Simulation summary

Within DFT (r2SCAN), YCoSn$_2$ [Immm] is found to have a Co-site V$_{zz}$ of -2.75 ×10²¹ V/m², a Co quadrupolar asymmetry parameter η$_Q$ of 0.71, a magnitude of C$_Q$(Co) of 27.9 MHz and a highest-frequency Co NQR line of 5.66 MHz.

Within DFT (r2SCAN), Sc$_3$ZrZn$_2$ [P4/mmm] is found to have a worst-axis resistivity scaling figure of merit ρ$_0$ × λ of 26.0 ×10⁻¹⁶ Ω m².

CdAlSbPo [R3m] was studied in r2SCAN+rVV10, where its Cd-site V$_{zz}$ equals -7.27 ×10²¹ V/m², its Cd quadrupolar asymmetry parameter η$_Q$ equals 0.00, its Al-site V$_{zz}$ equals 1.26 ×10²¹ V/m², its Al quadrupolar asymmetry parameter η$_Q$ equals 0.00, its magnitude of C$_Q$(Al) equals 4.48 MHz and its highest-frequency Al NQR line equals 1.34 MHz.

Ni$_3$Au$_5$ [Cmmm] was studied in DFT (r2SCAN), where its DOS at the Fermi level (SOC included) equals 0.70 per eV per atom.